DFT results

formula, space group, system, method, remark, ⁹¹Zr anisotropic hyperfine coupling constant b (A∥ = a + 2b) [MHz]
HfZrO4, Pc, "Al on Hf's site next to Ta on Hf's site, polar orthorhombic phase, Hf and Zr in alternate (001) planes, charge +1, spin 1/2, about C1 symmetry, nucleus: Zr with 7 O at 2.01 to 2.37 Å, 2.37 Å from the atom with the most spin", r2SCAN on HSE06 geometries, the isotropic part lacks core polarization; in a test radical the isotropic part was over 25% off the all-electron value, -0.51